With rev-vdW-DF2, we obtain for cubic Rh2TaMg (space group Fm-3m) an average DOS within approximately ±0.2 eV of the Fermi level of 0.777 states/eV per atom and a mean Fermi velocity ⟨v_F⟩ of 3.010 10⁵ m/s. With MACE-MPA-0 (machine-learned potential), we obtain for ScIrCoGa (space group F-43m) a ΔH_f of -0.6 eV atom⁻¹. Calculations on orthorhombic In4PAsSb2 (space group Pmm2) ((001)-plane biaxial strain: -0.5%) with r2SCAN meta-GGA yield an a-axis lattice constant of 4.425 Å, a lattice constant b of 4.426 Å, a c lattice constant of 12.59 Å, a density of 5.447 g cm⁻³, an average distance from each atom to its closest neighbor of 2.694 Å and a smallest first-neighbour distance of arsenic of 2.663 Å. With DFT (PBEsol), we obtain for monoclinic Al3PAsSb (space group Cm) (remark: doubtful) an orientationally averaged effective hole mass (harmonic average) of 0.401 m_0.